Calculated properties

## Sn2GaHgO6 (R3, #146), +2% biaxial strain in the (0001) plane
DFT-PBEsol results
DOS near EF (about ±0.2 eV): 0.112 states/eV per atom
total energy per atom referenced to zero strain: 8.869 meV atom⁻¹
average in-plane stress (tensile positive): 5.854 GPa

## SnAuNi2 (P4/mmm, #123)
DFT (r2SCAN) results
DOS near EF (about ±0.2 eV): 0.560 states/eV per atom
mean magnitude of the group velocity on the Fermi surface: 4.061 10⁵ m/s

## layered perovskite SRO214 (I4/mmm, #139), +1% biaxial strain in the (100) plane
DFT-PBE results
DOS near EF (about ±0.2 eV): 0.500 states/eV per atom
electron spin polarization in an energy window around EF: 6.42 %
total energy per atom referenced to zero strain: 1.689 meV atom⁻¹
average in-plane stress (tensile positive): 1.954 GPa

## CdRh2La2 (P4/mbm, #127)
DFT (r2SCAN) results
DOS near EF (about ±0.2 eV): 0.633 states/eV per atom

## MoTaTi2Si4 (Pmm2, #25), -0.75% biaxial strain in the (001) plane
WC results
DOS near EF (about ±0.2 eV): 0.457 states/eV per atom

## Ir2RhTa (P4/mmm, #123)
WC results
DOS near EF (about ±0.2 eV): 0.399 states/eV per atom
mean magnitude of the group velocity on the Fermi surface: 6.028 10⁵ m/s

## BiInNi2 (P4mm, #99)
DFT-PBE results
DOS near EF (about ±0.2 eV): 0.435 states/eV per atom
mean magnitude of the group velocity on the Fermi surface: 5.164 10⁵ m/s

## BiRuSc2O6 (R3, #146), -0.75% biaxial strain in the (0001) plane
DFT-PBE results
DOS near EF (about ±0.2 eV): 0.483 states/eV per atom
electron spin polarization in an energy window around EF: -98.52 %
maximum site-projected spin moment: 0.598 μ_B
total energy per atom referenced to zero strain: 1.018 meV atom⁻¹
average in-plane stress (tensile positive): -1.645 GPa